At the B3LYP-D4/C-PCM level, the first transition state in the aqueous cleavage of the Hf-O bond of Hf(OH)3-OHf(OH)3 (a cluster model of HfO2) by HBr (3 further explicit waters, etchant at 1 mol/L, its parts already together, a path on which the metal first binds the new group; at this point: Hf-Br forms) shows a magnitude of the imaginary frequency of 46 cm-1.